| formula | symmetry | functional | result |
|---|---|---|---|
| CrScOS₂ | Pnma | r²SCAN | calculated Kane energy parameter of the lowest vertical band-to-band transition 0.55 eV |
| AgCu2SbTe4 | I-4 | HSE | ρ_calc 6.03 g/cc; formation energy ΔEcp relative to the most competing phases 18 meV per atom |